Calculated properties

| compound | system | theory | Br-Br distance [Å] |
|---|---|---|---|
| gaseous Br2⁻ | doublet, anion of: bromine | ωB97X-D3(BJ) | 2.833 |